Calculated properties

crystal; case; functional; d_min(Ag-Ru) at the Ag solute [Å]; Bader partial charge of the Ag impurity atom [e]; Voronoi volume VV of solute Ag [Å3]
Ag atom at the [1-210]-axis symmetric tilt grain boundary on the (10-12) plane of hcp Ru; most stable site, one solute atom per 0.69 nm²; r2SCAN; 2.61; -0.07; 15.6